First-principles data

Crystal & Case & Theory & Remark & Result \\
\hline
V_O near the Al2O3/InAs(001) interface (In-terminated InAs) & 3.2 Å into the amorphous Al2O3 from interface 2, the lower cation-terminated (001) face of InAs against Al2O3, at a site bonded to 3 Al & r2SCAN meta-GGA & one site in one model; one charge is only metastable; includes a wider rearrangement of the stack; a nearby site is lower; a lower state of another sort isn't counted; a lower structure may be missing; the same calculation in HSE06 missed its lab check & transition level above valence band of InAs (+2/+1) 3.16 eV; transition level above valence band of InAs (+2/0) 1.86 eV \\
Ge(111):H (1 H per top Ge) & etch step (*Ge)GeHCl2 → *GeCl + GeHCl(g) (GeHCl leaving), in-plane cell area of 1.25 nm² & transition-state theory on HSE06-D3(BJ)//r²SCAN+rVV10 with a ωB97M-V cluster correction & r2SCAN+rVV10 missed its lab check on barriers; a lower path may exist; the products lie above the transition state; the saddle may be that of another motion; this method's largest rise lies between other states & log10 of the rate constant of crossing the barrier in s⁻¹ (25 °C) -6.7; log10 of the rate constant of crossing the barrier in s⁻¹ (250 °C) 2.1; log10 of the rate constant of crossing the barrier in s⁻¹ (600 °C) 6.9 \\
interstitially incorporated Ag in amorphous ZrSiO4 & total charge +2, E_F halfway between the band edges, sample mean over cells with the metal at each cell's lowest-energy site & PBEsol on r²SCAN geometries & not checked against measurements; a learned potential made the glass & solution energy (against bulk Ag) 2.68 eV; solution energy (against a free Ag atom) -0.40 eV \\
wz-CdS (P6_3mc) with Cl substituting on 6.25% of the S sites, 1.2×10²¹ cm⁻³ & without spin-orbit coupling, r2SCAN+rVV10 cell size and shape kept as before doping, periodically spaced neutral dopants & LAK on r²SCAN geometries & not checked against measurements & number of free electrons per dopant 1 \\
Si(100)-(2×1), with one NH2 and one H on each dimer, and every NH2 on the same side of the row & C atom (in C2H4; bonded to 2 H and C, and to Si of the surface; one of 2 alike) of reacted C2H4 (inserted into a surface Si-Si bond), coverage 0.85 per nm² & HSE06 ΔSCF on r²SCAN+rVV10 geometries & not checked against measurements; other products may be lower & core-level C 1s binding-energy shift (relative to C bonded to 2 H and C in gaseous C2H4) -2.45 eV \\
amorphous phase of In-Ga-Zn-O with 2:1:3 cation stoichiometry & O atom (bonded to 1 In, 1 Ga and 2 Zn; 2.80 Å from the defect) at an O vacancy holding one H (charge -1; as H on metal; the missing O was bonded to 2 In, 1 Ga and 1 Zn; nearest metals In at 1.8 Å, In at 2.2 Å, Ga at 2.4 Å, Zn at 2.8 Å and Zn at 3.4 Å) & LAK on r²SCAN geometries & such values missed their lab check; a learned potential made the glass; it may ionize in a larger cell; metals trap two of the electrons, and in HSE06 such forms are almost never as stable as charge +1; includes a lasting rearrangement of the glass & quadrupole coupling C_Q of ¹⁷O 2.74 MHz \\
gaseous LaCl3(NCMe) & name: (acetonitrile)trichlorolanthanum & binary-encounter-Bethe (BEB) theory on G0W0 levels//ωB97X-D3(BJ) & not checked against measurements & electron-impact ionization rate coefficient (Maxwellian electrons, kT = 2 eV) 6.7e-16 m³/s; electron-impact ionization rate coefficient (Maxwellian electrons, kT = 3 eV) 5.5e-15 m³/s; electron-impact ionization rate coefficient (Maxwellian electrons, kT = 5 eV) 3.5e-14 m³/s; electron-impact ionization rate coefficient (Maxwellian electrons, kT = 10 eV) 1.7e-13 m³/s \\
interstitial O near SiO2 on polar Al0.25Ga0.75N faces & 0.5 Å into the amorphous SiO2 from interface 2, the N face, (000-1), of Al0.25Ga0.75N against SiO2, bonded to 1 Ga + 1 Si at charge +2, bonded to 1 Ga + 1 Si at charge -2 & HSE06 hybrid DFT & one site in one model; includes a wider rearrangement of the stack; the defect moves or rebonds away from this site; an unsure charge correction; its depth differs with its charge; this method missed its lab check & transition level above valence band of Al0.25Ga0.75N (0/-2) 2.31 eV; transition level below conduction band of Al0.25Ga0.75N (0/-2) 1.41 eV; transition level above valence band of amorphous SiO2 (0/-2) 3.16 eV; transition level below conduction band of amorphous SiO2 (0/-2) 4.31 eV \\
a shorted capacitor of wurtzite Al0.67Sc0.33N (0001) between Ti-ended TiN(111) electrodes & 8 cation planes thick, ordered alloy with zigzag chains of the rarer cation, rock-salt TiN strained to fit the film, abrupt single-domain model, with Sc in place of all the outermost cations at its top interface, at the bottom electrode & r²SCAN+rVV10 & this method missed its lab check; the electrode is strained by up to 5.6%; carriers spilled into the film in r2SCAN+rVV10, so barriers and fields reflect a pinned band edge, not the interface; includes any change in the interface's bonding & change in the electron barrier on polarization switching (pointing away from the electrode minus toward it) -1.31 eV; effective screening length -0.049 Å \\
a shorted capacitor of polar (Pca21) Hf0.5Zr0.5O2 (001) between O-ended RuO2(100) electrodes & 8 cation planes thick, ordered alloy, rutile RuO2 strained to fit the film, abrupt single-domain model, polarization counted from cubic fluorite, with 1 O added for each outermost cation at its top interface, polarized toward the top interface & spin-polarized r²SCAN+rVV10 on geometries relaxed without spin & not checked against measurements; an energy is sensitive to spin; the reference film became distorted at an interface; includes any change in the interface's reconstruction & energy change from the stoichiometric interface (relative to O2 at 0 K, uncorrected) -0.03 eV per O added \\
a-InGaO (In:Ga = 3:1) & In atom (bonded to 4 O at 2.00 to 2.17 Å), defect-free quenched configuration #5 & r²SCAN with semicore states & such values missed their lab check, which had only other elements; a learned potential made the glass & quadrupole coupling C_Q of ¹¹⁵In -334 MHz \\
vapor-phase ligand metathesis of BBr3 with SiCl(CH3)3 giving BBr2Cl and SiBr(CH3)3 & - & transition-state theory with Eckart tunneling on ωB97M-V//ωB97X-D3(BJ) & not checked against measurements & log10 of the reaction probability per collision (100 °C, high-pressure limit) -19.4; log10 of the reaction probability per collision (200 °C, high-pressure limit) -16.6; log10 of the reaction probability per collision (300 °C, high-pressure limit) -14.7; log10 of the reaction probability per collision (400 °C, high-pressure limit) -13.3 \\
bare Au(111) & O atom (in ClMoO2; bonded to Mo; one of 2 alike) of the adsorbed product of the step MoO2Cl2 → MoO2Cl* + Cl*, coverage 0.86 per nm² & r²SCAN on r²SCAN+rVV10 geometries & the real surface's full reconstruction is left out; the product may have lower forms & Bader charge of O (ground state) -0.77 e; Bader charge of O (with the core hole, counting its charge) -0.57 e; adsorbate's gain of Bader electrons with the core hole (which overstates the charge transfer) 0.87 \\
a Si dangling bond (backed by three Si) near the interface of Al2O3 on Si(001) & 0.5 Å into the Si from interface 2, the lower (001) face of Si against Al2O3, total charge 0, reaction: Si-F + H2O → Si-OH + HF & HSE06 hybrid DFT & one path at one site in one model; an end point may not be fully relaxed; more than one step, with one saddle converged; the path dips below its end; not checked against measurements & reverse barrier 0.99 eV \\
baddeleyite-type hafnium oxide & Hg substitutional on Hf, charge -3, spin 1/2, about C1 symmetry, nucleus: O with 2 Hf at 1.93 to 2.02 Å and 1 Hg at 2.31 Å, 2.31 Å from the atom with the most spin & PBEsol on HSE06 geometries & this charge is never the stable one & isotropic ¹⁷O hyperfine coupling a -68.8 MHz; axial ¹⁷O hyperfine coupling b (A∥ = a + 2b) -6.24 MHz; quadrupole coupling eQVzz/h of ¹⁷O -1.03 MHz; net spin on the atom (in its Voronoi cell) 0.056 electrons \\
GeO2(110) (rutile, P4_2/mnm, clean surface) & etch step *OH + *OH → *O + H2O(g) (H2O forming from OH and a neighbouring OH; once the site has reacted with 2 HCl), in-plane cell area of 1.07 nm² & RPBE//r²SCAN+rVV10 & not checked against measurements; a better way to the gas may need less; sensitive to the slab's thickness; the initial surface may have a lower form & overall barrier (largest rise from any state to a later one, desorption included) 1.96 eV \\